{"formula": "trigonal CsW₃Br₃Cl₄", "sg": "P-31c", "xc": "r²SCAN+U+rVV10", "mean on site force constant (Cs) [N/m]": 20, "mean on site force constant (W) [N/m]": 447, "mean on site force constant (Br) [N/m]": 65, "mean on site force constant (Cl) [N/m]": 105}
{"formula": "B20 FeGe", "case": "calculated at 600 K", "xc": "r2SCAN", "frequency below which heat is carried (50%) [cm-1]": 70, "frequency below which heat is carried (90%) [cm-1]": 148}
{"formula": "D022 VAl3", "sg": "I4/mmm", "xc": "r2SCAN", "rms displacement at 298 K (V, c) [Å]": 0.055, "rms displacement at 298 K (V, perpendicular to c) [Å]": 0.057, "rms displacement at 298 K (Al, c) [Å]": 0.072, "rms displacement at 298 K (Al, perpendicular to c) [Å]": 0.068}
{"formula": "gray As", "xc": "HSE06 with spin–orbit coupling", "undoped Seebeck coefficient with scattering by density of states (300 K) [μV/K]": 5, "undoped Seebeck coefficient with scattering by density of states (600 K) [μV/K]": 9, "undoped Seebeck coefficient with scattering by density of states (900 K) [μV/K]": 13}